Simulation summary

Crystal & Space group & Case & Theory & Density of states within about 0.4 eV of the Fermi level [states/eV per atom] & Energy relative to the ferromagnetic start [meV per V atom] \\
\hline
trigonal ZrV$_2$SnSe$_8$ & #164 & spin polarization neglected & rev-vdW-DF2 & 0.641 & 129.7 \\